DFT results

TiNbPt6 intermetallic (P4/mmm)
functional: WC
formation energy: -0.70 eV/atom

indium gallium antimonide (InGa6Sb7) (R3m)
functional: r²SCAN
formation energy: -0.22 eV/atom

CHfN2Ta2 (Immm)
functional: r²SCAN
formation energy: -1.20 eV/atom

MgNbCo2 (P4/mmm)
functional: AM05
formation energy: -0.04 eV/atom

rubidium gold sulfide (RbAuS) (Cmcm)
functional: PET-OMat-S (machine-learned potential)
remark: doubtful: it relaxed to a cell whose proportions differ from the given one's by over 8%
formation energy: -0.79 eV/atom

AsGa6P2Sb3 (P3m1)
functional: AM05
formation energy: -0.19 eV/atom

MgSnS2 (P3m1)
functional: r²SCAN
formation energy: -0.97 eV/atom

CaScSe2 (R-3m)
functional: SevenNet-l3i5 (machine-learned potential)
formation energy: -1.77 eV/atom

scandium indium yttrium nitride (Sc3InY2N6) (P3m1)
functional: r²SCAN
formation energy: -1.69 eV/atom

titanium nickel phosphide (TiNiP) (P63/mmc)
functional: HSE
formation energy: -1.02 eV/atom

C2GePb2Sn (P3m1)
functional: PET-OMat-S (machine-learned potential)
formation energy: 0.95 eV/atom

Sn5Ge4C3 (P3m1)
functional: SCAN+rVV10
formation energy: 0.56 eV/atom

Mo6Mn4CoPd intermetallic (I4/mmm)
functional: GGA-PBEsol
formation energy: 0.13 eV/atom

As2In4PSb (P-42m)
functional: GGA-PBEsol
formation energy: -0.14 eV/atom

SeSn3Te2 (C2/c)
functional: GGA-PBEsol
formation energy: -0.33 eV/atom

ScLiSe2 (P-3m1)
functional: r²SCAN
formation energy: -1.84 eV/atom

MgYAu4 intermetallic (F-43m)
functional: PET-OMat-S (machine-learned potential)
formation energy: -0.52 eV/atom

NaBaSF (P4/nmm)
functional: r2SCAN+D3(BJ)-ATM
formation energy: -2.70 eV/atom

strontium gold silicide (SrAuSi3) (I4mm)
functional: r²SCAN
formation energy: -0.38 eV/atom

ScLa2 (C2/c)
functional: AM05
remark: doubtful: it includes the strain energy of another functional's geometry
formation energy: 0.07 eV/atom

ScZrRh2 (P4/mmm)
functional: OFR2
formation energy: -0.87 eV/atom

Al3InNSb3 (R3m)
functional: r²SCAN
formation energy: -0.18 eV/atom

MgRu2ZnGa2 intermetallic (P-3m1)
functional: r2SCAN+SOC
formation energy: -0.21 eV/atom

titanium platinum arsenide (Ti6PtAs2) (P-62m)
functional: LDA
formation energy: -0.84 eV/atom